BaVO$_2$(SeO$_3$)F(100) slab (space group Pbca), terminated by O (out of BaO), with Se, O, 2 O, Ba (out of BaO), F, V, O, O, V, F and BaO beneath, from the bulk band edges by HSE06 hybrid DFT → valence band maximum below the vacuum level 7.93 eV
NdZnAsO(102) slab (space group P4/nmm), ZnO-terminated, with As beneath, from the bulk band edges by HSE06 hybrid DFT (remark: 4f levels left out) → valence band maximum below the vacuum level 4.25 eV
Hf$_2$Pd$_2$InSb(101) slab (space group I-42d), Pd-terminated, with HfSb beneath, from the bulk band edges by r2SCAN meta-GGA → valence band maximum below the vacuum level 4.17 eV
CuGaSiSe$_4$(110) slab (space group I-4), SiSe$_2$-terminated, with CuGaSe$_2$ beneath, from the bulk band edges by r2SCAN meta-GGA → valence band maximum below the vacuum level 5.76 eV
PbCrO(BO3) (space group Pnma), (101) surface, ending in O over B, Pb, 2 O, Pb and O, from the bulk band edges by r²SCAN+U → valence band maximum below the vacuum level 5.85 eV
Cu$_2$InGaO$_4$(01-11) slab (space group P-3m1), terminated by a half-occupied layer of Ga, with O beneath, from the bulk band edges by HSE06 hybrid DFT → valence band maximum below the vacuum level 5.00 eV
BiInO$_3$(11-1) slab (space group C2/c), O-terminated, with BiO beneath, from the bulk band edges by HSE06 hybrid DFT → valence band maximum below the vacuum level 7.51 eV
Cu2Al2SeS3 (space group C2), (110) surface, ending in Cu over S and Cu, from the bulk band edges by r2SCAN meta-GGA → valence band maximum below the vacuum level 5.34 eV
MnF$_3$(11-1) slab (space group C2/c), F-terminated, with 2 F beneath, from the bulk band edges by HSE06 hybrid DFT → valence band maximum below the vacuum level 9.43 eV
In$_2$AlAs$_3$(100) slab (space group I-4m2), In$_2$AlAs$_3$-terminated, with In$_2$AlAs$_3$ beneath, from the bulk band edges by r²SCAN+rVV10 → valence band maximum below the vacuum level 5.21 eV
C5H9Cl5MoNO2 (space group P21), (001) surface, ending in Cl (out of HCl) over H (out of HCl) and C, from the bulk band edges by HSE06 hybrid DFT → valence band maximum below the vacuum level 6.47 eV
Sr$_4$Zn$_3$F$_{14}$(10-10) slab (space group P-62m), F-terminated, with SrF beneath, from the bulk band edges by HSE06 hybrid DFT → valence band maximum below the vacuum level 9.45 eV